Simulation summary

According to DFT-HSE06, LiBaGaP2 [C2/m] has an atomic volume of 22 Å³/atom.
According to DFT-r2SCAN, a (010) slab of monoclinic FeCo3Pt [No. 11] (slab thickness = 7.2 Å) has a net magnetization of 1.8 Bohr magnetons per atom.
At the DFT-PBEsol level, a bismuth-on-titanium substitution (Bi_Ti) (site 2 of 2) in D024 TiPd3 [No. 194] (1 in every 12 substituted) shows a substitution energy E_sub of 2.0 eV.
According to MACE-MPA-0+D3(BJ) (machine-learned potential), rhombohedral In8Se7S [No. 160] has an atomic volume of 30 Å³/atom.
According to optPBE-vdW, a neutral missing oxygen atom (v_O) in tetragonal CaY2AlO [No. 123] (30-atom host supercell) has a density of states within about 0.4 eV of the Fermi energy of 0.539 states/eV per atom.
At the rev-vdW-DF2 level, a cadmium-on-aluminum substitution (Cd_Al) in trigonal AuAl [No. 162] (1 in every 18 substituted) (remark: doubtful: it includes the strain energy of another functional's geometry) shows a substitution energy E_sub of 0.9 eV.
At the PET-OMat-S (machine-learned potential) level, monoclinic Ni8Cu2Au [No. 12] shows a ΔHf of 0.0 eV atom⁻¹.
According to WC, a neutral missing yttrium atom (v_Y) (next to 3 Sb and 3 Te) in triclinic Y6Sb2AsTe3 [No. 2] (relative to the pure elements, supercell of 36 atoms) (remark: doubtful: it includes the strain energy of another functional's geometry) has a formation energy of 2.3 eV.